DFT results

Bi2S2Se [Immm] by r²SCAN → calculated E_g 1.03 eV
CaIn2Sb [C2/m] by DFT-LDA → calculated E_g 0.00 eV
TiCu [Pmmm], lattice parameters set to TiIr values by PBEsol+SOC → calculated E_g 0.00 eV
Ga3AlPAs3 [R3m], P = 6 GPa by B3PW91 → calculated E_g 2.43 eV
AgInAu2Sn2 [R3m] by HSE → calculated E_g 0.00 eV
potassium hexafluorotantalate (KTaF6) [P4_2/mcm], lattice parameters set to AgTaF6 values by HISS+SOC → calculated E_g 9.65 eV
MgZn2SSe2 [Imm2] by optB88-vdW → calculated E_g 1.71 eV
Ba2Zn [C2/m] by HISS → calculated E_g 0.00 eV